Computed values

When an O atom (bonded to 3 Ga; 2.54 Å from the defect) at an O vacancy holding two H (charge +2; as one H on metal and a hydroxyl; the missing O was bonded to 3 Ga; nearest metals Ga at 1.8 Å, Ga at 1.9 Å, Ga at 2.2 Å, Ga at 2.8 Å and Ga at 2.9 Å) in amorphous Ga2O3 is calculated with HSE06 on r2SCAN geometries (remark: such values missed their lab check; a learned potential made the glass), the ¹⁷O C_Q is 6.65 MHz.

We ran r2SCAN + Boltzmann transport on La1 Os2 Si2 [I4/mmm, #139] (remark: this method missed its lab check) and found that its electron-phonon resistivity at 373 K along [100] is 35.0 μΩ cm, its ρc(373 K), phonon-limited is 14.7 μΩ cm and its directionally averaged electron-phonon resistivity at 373 K is 24.0 μΩ cm.

When Mg on Ta's site in B-Ta2O5 [C2/c] is calculated with DD-RSH-CAM (remark: this charge state isn't settled), the minimum Mg–O interatomic distance in charge state -3 is 1.96 Å and the Δr(Mg) from the lattice site, q = -3 is 0.07 Å.

We ran ωB97M-V/SMD//B3LYP-D4 on the aqueous F⁻ etch step on SiN_x (cage cluster Si4(NH)6, Si-N bond broken at corner Si(OH)-NH, other corners H-passivated) (3 further explicit waters, etchant at 1 mol/L, associative path) (remark: this method missed its lab check) and found that its electronic energy of the product complex relative to the isolated reactants is -131.1 kJ mol⁻¹.

We ran rev-vdW-DF2 on RhF* on Si-precovered Rh(111), 15.9 Si nm⁻² (1.01 nm² cell) and found that its nearest surface Si distance from adsorbate Rh is 2.26 Å, its minimum Rh-Rh bond length between adsorbate and surface is 3.08 Å and its intra-adsorbate Rh–F bond length is 1.92 Å.

We ran ωB97M-V with measured sublimation enthalpies and rev-vdW-DF2's formation energy of the solid on the reaction Mo((CH3)3CN)2(N(CH3)2)2(g) + 2/3 Si3H8(g) → MoSi2(s) + 2 CH3C(CH2)CH3(g) + 2 CH3NCH2(g) + 14/3 H2(g) + N2(g) (remark: this method missed its lab check) and found that its reaction enthalpy ΔH at T = 298 K is -0.26 eV.

When LiZrSe2 [P-3m1] (r2SCAN structure) is calculated with LAK + Boltzmann transport with a constant relaxation time (remark: the same calculation in r2SCAN missed its lab check on Hall coefficients for a constant mean free path; the lattice has imaginary phonons at 295 K in one or more functionals; so anisotropic that a polycrystal's value can lie far from the mean), the 295 K ordinary Hall coeff. (low field, B along a, − for electrons, + for holes) is -0.596 ×10⁻¹⁰ m³/C, the initial slope dρ_H/dB of the ordinary Hall resistivity at 295 K for B ∥ c (negative if electron-like) is -2.76 ×10⁻¹⁰ m³/C and the direction-averaged ordinary low-field Hall coefficient RH at 295 K (negative for electrons) is -1.32 ×10⁻¹⁰ m³/C.

When B on Si's site next to interstitial Cr in diamond cubic Si [Fd-3m] (charge 0, spin 5/2, about C3v symmetry, nucleus: Si with 4 Si at 2.36 to 2.41 Å and 1 Cr at 2.79 Å, 2.79 Å from the atom with the most spin, mean of 3 alike) is calculated with r2SCAN on HSE06 geometries, the net spin within the atom's Voronoi cell is 0.059 electrons.